compound  method  interface energy [J/m²]
NiSi2/GaSb(100) Schottky contact  r2SCAN  0.90
Cu on GaN(000-1)  r2SCAN  1.87
TiNi on AlN(0001)  r2SCAN  1.95
Ru2Si/Si(100) Schottky contact, with Se segregated at the interface  r2SCAN  -0.17
Pt7Cu/Si(110) Schottky contact  r2SCAN  -2.96
RhTe/F-terminated diamond(111) Schottky contact  r2SCAN  -6.05
Cu2As/4H-SiC(0001) Schottky contact  r2SCAN  1.50
Re3B/AlGaN2(0001) Schottky contact  r2SCAN  2.74
Ti3SiC2 on InAlP2(001)  r2SCAN  -0.86
Nb/ZnO(000-1) Schottky contact  r2SCAN  -2.56
BeAu on O-terminated diamond(001)  r2SCAN  -4.23
Zr3Cu4Si2 on c-BN(001)  r2SCAN  3.92
Mo3Si/Si(111) Schottky contact, with Ti segregated at the interface  r2SCAN  0.55
NiAs2/β-Ga2O3(100) Schottky contact  r2SCAN  1.33
Ni2Si/Si(111) Schottky contact, with Ge segregated at the interface  r2SCAN  0.52
ScIr/InP(100) Schottky contact  r2SCAN  0.25
Mg5Ga2/6H-SiC(000-1) Schottky contact  r2SCAN  1.26
Sm on InGaP2(110)  r2SCAN  -3.25
Nb/InGaAs2(001) Schottky contact  r2SCAN  0.12
Co2P/β-Ga2O3(100) Schottky contact  r2SCAN  1.60
Ni3Sn4/diamond(100) Schottky contact  r2SCAN  3.98
NiGe/AlP(001) Schottky contact  r2SCAN  1.23
HfB2/β-Ga2O3(-201) Schottky contact  r2SCAN  -0.98
Sc on diamond(110)  r2SCAN  1.95